Simulation summary

According to HSE06 on r2SCAN+rVV10 geometries, antipolar orthorhombic (Pbca) ZrO2 with La on 12.5% of the cation sites and Nb on 12.5% of the cation sites (stress-free, one quasi-random Zr24La4Nb4O64 cell) (remark: not checked against measurements) has a calculated energy gap (counting any defect levels) of 4.20 eV.

At the HSE06 on r2SCAN geometries level, an O atom (bonded to 2 Ga and 1 Zn; 2.49 Å from the defect) at an O vacancy holding one H (charge -1; as H on metal; the missing O was bonded to 2 Ga and 1 Zn; nearest metals Zn at 1.2 Å, Ga at 1.8 Å, Ga at 2.2 Å, Zn at 3.1 Å and Zn at 3.6 Å) in amorphous phase of In-Ga-Zn-O with 1:3:2 cation stoichiometry (remark: such values missed their lab check; a learned potential made the glass; metals trap two of the electrons, and in HSE06 such forms are almost never as stable as charge +1; includes a lasting rearrangement of the glass) shows a ¹⁷O quadrupolar coupling constant C_Q of 6.13 MHz.

According to harmonic transition-state theory on rev-vdW-DF2, the reaction Ru(EtCp)(dmpd)* → Ru(CH3C(CH)CHC(CH2)CH3)(EtCp)* + H* on Ru(0001) precovered with 1.3 dmpd per nm² (1.59 nm² cell, dmpd: 2,4-dimethylpentadienyl) (remark: this method missed its lab check on clean surfaces' barriers; any barrier to entering the layer is left out; may be too fast, as any rise to the separated fragments isn't counted) has a log10 γ (reaction probability per gas-phase collision with the surface, no blocking by the layer, 300 °C) of -0.1.

At the B2GP-PLYP-D3(BJ)//ωB97X-D3(BJ) level, gaseous WOI (name: iodooxotungsten) (remark: not checked against measurements; a ground state's spin is unsure) shows an adiabatic electron affinity of 1.88 eV.

At the LDA level, rutile-structured TiO2 with 2 scandium substituted for titanium and 1 missing oxygen atom per 8 formula units (lowest arrangement found, (101) film clamped to the lattice of IrO2, space group P1) (remark: not checked against measurements) shows a strain energy E_strain relative to the zero-stress cell of 30.2 meV per formula unit, a mean in-plane stress (positive for tension) of -6.9 GPa, an in-plane strain imposed via the basal lattice parameter (positive = tensile) of -3.40 % and an in-plane lattice-mismatch strain via c (negative if compressive) of 3.85 %.

According to scalar-relativistic ωB97M-V, the H–Li pair (neutral atoms, isolated) (lowest electronic state found, relative to the separate atoms) (remark: not checked against measurements) has an interatomic potential energy U(r) at r = 0.05 Å of 691.1 eV, an interatomic potential energy U(r) at r = 0.07 Å of 450.8 eV, an interatomic potential energy U(r) at r = 0.1 Å of 276.4 eV, an interatomic potential energy U(r) at r = 0.125 Å of 199.0 eV, an interatomic potential energy U(r) at r = 0.15 Å of 150.1 eV and an interatomic potential energy U(r) at r = 0.2 Å of 94.16 eV.

According to PBEsol on r2SCAN+rVV10 geometries, anatase TiO2 with 1 Be_Ti + 1 Be_i per 16 f.u. (lowest arrangement found, stress-free, space group P1, the ideal anatase cell's axes a ≤ b) (remark: not checked against measurements) has a mean Born dynamical charge of oxygen in the a direction of -2.89 e, a mean oxygen dynamical effective charge along the b axis of -3.10 e and an average dynamical effective charge of oxygen in the c direction of -2.70 e.

At the B2GP-PLYP-D3(BJ)//ωB97X-D3(BJ) level, the gas-phase dissociative electron attachment e⁻ + GeCl3(NHtBu) → GeCl3⁻ + NHtBu (remark: not checked against measurements) shows a thermochemical onset at 0 K of -0.35 eV.